PET-OMat-S+D3(BJ) (machine-learned potential) run on SbP (R3m), atomically thin sheet, layer number N = 1 finished: cleavage energy = 0.80 J/m2
r²SCAN run on ordered Sc0.25In0.25Al0.5N (C2/m), (010)-oriented surface, slab thickness = 4.6 Å finished: surface energy = 2.72 J/m2
HISS run on BiZnTi6 (P-6m2), lead substituting for bismuth, substituted fraction x = 1/6 finished: density of states within about 0.4 eV of the Fermi level = 0.613 states/eV per atom
HISS run on ordered Ga0.2Al0.8P0.2Sb0.8 (Imm2), (100)-oriented surface, slab thickness = 8.5 Å (remark: doubtful: it includes the strain energy of another functional's geometry) finished: surface energy = 0.66 J/m2
HSE06 run on ordered Mg0.5Cd0.5S0.5Se0.5 (P3m1), (11-20)-oriented surface, slab thickness = 8.3 Å finished: ionization potential = 6.84 eV
r²SCAN run on MgIrZn (I4mm) finished: lattice constant a = 3.153 Å, lattice constant c = 8.951 Å, density = 10.52 g/cm³, mean distance to the nearest neighbour = 2.617 Å, shortest distance between two atoms = 2.578 Å
r²SCAN run on ZrSi2 (C2/c), zinc substituting for silicon (next to 2 Si and 6 Zr), substituted fraction x = 1/20 finished: density of states within about 0.4 eV of the Fermi level = 0.196 states/eV per atom
PBEsol run on Mo2W3V3 (Immm), (010)-oriented surface, slab thickness = 8.7 Å finished: density of states within about 0.2 eV of the Fermi level = 0.764 states/eV per atom
LDA run on SnAu2 (I4/mmm), (101)-oriented surface, slab thickness = 13.6 Å finished: density of states within about 0.2 eV of the Fermi level = 0.344 states/eV per atom
r²SCAN run on Pd5NbMg4 (P4/mmm) finished: computed band gap = 0.00 eV
PBEsol run on ZnCuPtTa (F-43m) finished: volume = 14.5 Å³/atom
r²SCAN run on W finished: lattice constant a = 3.168 Å [observed: a = 3.165 Å (cubic, 293 K, asymmetric X-ray film method)]